crystal  space group  method  photon-energy span of the hyperbolic band [eV]  chroma in the L*a*b* color space  lightness in CIE L*a*b* colour space  redness (a*)  colour coordinate b*  minimum plasma frequency over polarization directions [eV]
AlGa3La3  Imm2  r2SCAN+rVV10  0.00  1  77  -1  0.0  1.45
PaSb2  P4/nmm  r2SCAN+rVV10  0.07  6  79  -3  5  1.09
Nb4Si5V2  Ibam  r²SCAN  0.00  1  75.7  -1  0.0  2.00
IrOTi3  Cmcm  r²SCAN  0.00  3  77  0.00  3  2.74
Na2ZnIn3  R-3m  r²SCAN  0.00  5  92.6  -2  5  4.68
AsSc4Te3  Cmmm  r2SCAN+rVV10  0.00  2  60  -1  2  2.60
A15 AlNb3  -  r²SCAN  0.00  5  81  1  4  4.37
AlC3La3  Pmma  r²SCAN  0.00  8  70  4  7  1.79
Ni3Si6U2  Cmmm  r²SCAN  0.00  2  76  0.00  2  1.35
Nb5W3  P4/mmm  r²SCAN  0.00  2  80.4  1  1  6.03
BiHg8  I4/mmm  r2SCAN+rVV10  0.00  3  86  3  -1  4.67
Ge2RhY  Cmcm  r²SCAN  0.00  8  75  1  8  3.09
Bi3CuLa5  P63/mcm  r²SCAN  0.00  3  70.2  1  -3  1.56
AsS2Sc4  Cmcm  r²SCAN  0.00  7  71  1  7  2.19
Ca3NiSn3  C2/m  r2SCAN+rVV10  0.00  2  73  1  -1  1.99
OReSc3  C2/m  r²SCAN  0.00  1  73  0.00  -1  2.09
Sc4Zn3Ga  R-3m  r²SCAN  0.00  3  77  1  3  3.60
Rh5Zr3  Cmcm  r²SCAN  0.00  2  77.6  2  -1  2.69
Ni4Sn2Sr  I4/mcm  r2SCAN+rVV10  0.00  4  69.2  2  3  3.13
Ti2Ge  P63/mmc  r²SCAN  0.00  5  77  -3  4  1.17
Au2InMg3  Pmc21  r²SCAN  0.00  2  89.1  2  0.0  5.38
Ca3IrSi3  Cmcm  r²SCAN  0.03  4  73  -3  3  1.54
Nb2Se  C2/m  r2SCAN+rVV10  0.00  3  77  0.00  3  2.16
G-phase Co16Ge7Hf6  -  r²SCAN  0.00  2  80  1  2  1.95